First-principles data

According to rev-vdW-DF2//r2SCAN+rVV10, the reaction CH3* + H* → CH4(g) (recombinative desorption) at facing atoms of two dimer rows (Si-CH3 and Si-H) on otherwise adsorbate-free Si(001)-(2×1) (2.36 nm² supercell) (remark: r2SCAN+rVV10 missed its lab check on barriers; a bare dimer is flat rather than buckled in some state; a state with two lone dangling bonds may have a lower, spin-polarized form) has an activation barrier of 2.62 eV and a reverse barrier (from the adsorbed products) of 1.27 eV.
At the HSE06-D3(BJ)//r2SCAN+rVV10 level, the reaction CF3C2H4SH → C3H4F3S* + H* (by S-H scission, opening one of the surface's Si-O bonds) on amorphous SiO₂ with 4.1×10¹⁴ OH/cm² (surface cell area 1.45 nm²) (remark: r2SCAN+rVV10 missed its lab check on barriers; a lower path may exist; one patch of a glass that a learned potential made; the slab has a lower form) shows an activation barrier (from the adsorbed state) of 1.53 eV and a transition-state energy (relative to the separated reactants) of 0.77 eV.